Calculated properties

Q: What does HSE06 hybrid DFT give for Hg on Si's site in α-quartz SiO2 in P3221 (charge +1, spin 3/2, about C1 symmetry, nucleus: Si with 4 O at 1.59 to 1.69 Å, 3.96 Å from the atom with the most spin) (remark: a lower, rearranged state exists; the ground state is unsure)?
A: The ∫(ρ↑ − ρ↓) dV over the atom's Voronoi cell is -0.012 electrons, the s-orbital spin population in the atom's PAW sphere is -0.003 electrons, the PAW-sphere p spin population of the atom is -0.009 electrons and the integrated d spin density inside the atomic PAW sphere is -0.003 electrons.

Task: estimate the HSE06 hybrid DFT result for the F-La pair (F<sub>O</sub>–La<sub>Hf</sub>) in ferroelectric orthorhombic HfO<sub>2</sub> (ground-state configuration in each charge state) (remark: not checked against measurements).
Answer: V<sub>rel</sub> (q = 0) 13.8 Å^3, slope of the defect formation energy versus biaxial strain in the (001) plane (tensile positive) for charge state 0 -259 meV/% and ∂E<sub>form</sub>/∂ε for [100] uniaxial loading with free lateral relaxation, tensile strain positive, charge 0 -82 meV/%

Task: estimate the r2SCAN meta-GGA result for the Cu-H pair (Cu on Ru's site and interstitial H) in Ru in P63/mmc (96-site supercell, 1.89 Å apart, sharing 4 host neighbours, H beside 5 Ru).
Answer: minimum H-Ru distance 1.93 Å